Computed values

crystal & symmetry & method & remark & formation energy [eV/atom] & measured \\
\hline
CuZn2AlTe4 & Aem2 & optB86b-vdW & doubtful: it includes the strain energy of another functional's geometry & -0.35 & - \\
CoN & P-6m2 & rSCAN & doubtful: it includes the strain energy of another functional's geometry & 0.60 & - \\
LaAu & Pm-3m & optB88-vdW & - & -0.76 & - \\
Ta$_2$CoCu & I4/mmm & DFT-LDA & doubtful: it includes the strain energy of another functional's geometry & 0.01 & - \\
ScTiGeN & P-3m1 & TPSS & doubtful: it includes the strain energy of another functional's geometry & -1.32 & - \\
V2Se3Te & R3m & DFT-LDA & doubtful: it includes the strain energy of another functional's geometry & -0.58 & - \\
Sn$_2$Te & Cmcm & PET-OMat-S (machine-learned potential) & - & -0.03 & - \\
SrPbOSe2 & Pnma & GGA-PBEsol & - & -1.19 & - \\
CuBiS$_2$ & I-42d & PET-OMAD-S (machine-learned potential) & - & -0.22 & CuBiS2 (Pnma): formation enthalpy = -138.2 kJ/mol (298 K, EMF) \\
BaMoH$_6$ & R-3m & DFT-LDA & doubtful: it includes the strain energy of another functional's geometry & 0.06 & - \\
ZrSi$_2$ & P6$_2$22 & MS-B86bl & - & -0.49 & ZrSi2 (orthorhombic, Cmcm): formation enthalpy = -159.4 kJ/mol, or -0.5507 eV/atom (298 K) \\
MgSn$_5$Te$_6$ & C2/m & optPBE-vdW & doubtful: it includes the strain energy of another functional's geometry & -0.38 & - \\